1. C7H14MnO12 (P-1): r²SCAN+U+rVV10 ΔEf -0.96 eV/atom
2. BaSr2Ag2Sn2 (R-3m, rhombohedral): HSE06 hybrid DFT calculated Eg 0.00 eV
3. LaSc2Zn9 (R-3m, rhombohedral): r2SCAN meta-GGA mean atomic volume 17.2 Å3/atom
4. SrCu(SO4)2 (P-1, triclinic): r2SCAN meta-GGA minimum S–O interatomic distance 1.46 Å, minimum Cu–O interatomic distance 1.98 Å, minimum Sr–O interatomic distance 2.74 Å